At the HSE06 level, the TaCu₂Al(110) surface [P4mm] (8.0 Å film) shows a work function of 4.38 eV.
According to PBEsol, the ZrMoSi(001) surface [Pnma] (8.2 Å film) has a work function of 4.18 eV.
According to PBEsol, the AgSnCrSe₃(010) surface [Cmcm] (14.4 Å film) has a work function of 4.53 eV.
According to r²SCAN+SOC, the La₂Pd₆Zn(101̄0) surface [P3̄m1] (9.9 Å film) (remark: doubtful) has a work function of 3.22 eV.
At the PBEsol level, the (110) surface of Ti3IrO [Cmcm] (8.6 Å film) (remark: doubtful: the cells may differ in a second way, such as a distortion that only some of them made, so their differences needn't come from the stated change) shows a work function of 3.17 eV.
According to HISS, a (100) surface slab of La₃PtTe₂ (about 9 Å thick (on the ordered crystal's own axes), with S for the outermost Te) has a work function of 2.74 eV.
At the r²SCAN level, a (001) surface slab of TiTaSn (about 7 Å thick) shows a work function of 4.08 eV.
At the AM05 level, the CaAgCuSi₂(100) surface [I4̄m2] (8.2 Å film) shows a work function of 3.66 eV.
According to HSE06, the BaNi₃(112̄0) surface [R3̄m] (8.1 Å film) (remark: doubtful: the cells may be in different spin or electronic states, so their differences needn't come from the stated change) has a work function of 2.74 eV.
At the HSE06 level, the Co₄PtNi₈(100) surface [C2/m] (11.7 Å film) shows a work function of 4.06 eV.
At the LDA level, the Ta₅Mo(101̄0) surface [P3̄m1] (4.0 Å film) shows a work function of 3.83 eV.
According to r²SCAN, the ScAu₂Zn₂Ga(112̄0) surface [P3̄m1] (4.5 Å film) has a work function of 4.22 eV.
At the r²SCAN level, the HfTaNb(100) surface [I4mm] (6.7 Å film) shows a work function of 3.45 eV.
At the HSE06 level, the Ca₂Pd₄InSn(101̄0) surface [P3̄m1] (11.8 Å film) shows a work function of 3.34 eV.
At the v2-sregTM level, the Ta₈Pt(001) surface [Fmmm] (6.8 Å film) shows a work function of 4.87 eV.
At the GAM level, the Ca₂Ag(101̄0) surface [P6̄2m] (14.1 Å film) shows a work function of 2.68 eV.